{"compound": "Ta19VMo12", "space_group": "I4mm", "method": "r²SCAN", "lattice constant a [Å]": 6.427, "lattice constant c [Å]": 26.14}
{"compound": "CaB2N3H13", "space_group": "P21/c", "method": "HSE06+D3", "lattice constant a [Å]": 10.11, "β of the conventional cell [°]": 117.4}
{"compound": "half-Heusler ZrIrAs", "method": "r²SCAN", "lattice constant a [Å]": 6.124}
{"compound": "Na2Ga2GeSe6", "space_group": "Fdd2", "system": "In substituting for Ge, 1 in 4", "method": "r²SCAN", "lattice constant a [Å]": 13.17, "lattice constant b [Å]": 24.18, "lattice constant c [Å]": 7.627, "mean distance from the doped site to its 4 nearest neighbours [Å]": 2.587, "change in volume per atom [%]": 0.775}
{"compound": "TiMo5Pt2", "space_group": "P-4m2", "system": "W substituting for Ti, 1 in 4", "method": "r²SCAN", "lattice constant a [Å]": 4.988, "lattice constant c [Å]": 4.991, "mean distance from the doped site to its 14 nearest neighbours [Å]": 2.901, "change in volume per atom [%]": -0.074}
{"compound": "ordered ZrCuGe0.5Si0.5P", "space_group": "P-4m2", "method": "r²SCAN", "lattice constant a [Å]": 3.607, "lattice constant c [Å]": 9.493}
{"compound": "CoAlCl6", "system": "2D sheet", "method": "r²SCAN", "lattice constant a [Å]": 5.862, "height between the outermost atoms [Å]": 2.592}
{"compound": "Ta2NbIr", "space_group": "P42/mmc", "system": "Pt substituting for Ir, 1 in 8", "method": "r²SCAN", "lattice constant a [Å]": 5.163, "lattice constant c [Å]": 5.111, "mean distance from the doped site to its 12 nearest neighbours [Å]": 2.894, "change in volume per atom [%]": 0.175}